Simulation summary

HSE06 hybrid DFT gives rhombohedral Li6 N1 P1 in R-3m, rhombohedral a calculated band gap of 1.9 eV. HSE06 hybrid DFT gives orthorhombic Cs2 S4 Si1 Zn1 in Imm2, orthorhombic a calculated band gap of 4.2 eV. HSE06 hybrid DFT gives HgSe6Br2 in C2/m a calculated band gap of 1.9 eV. r2SCAN meta-GGA gives tetragonal Cu1 Ga1 Ge1 S4 in I-4, tetragonal a calculated band gap of 1.9 eV.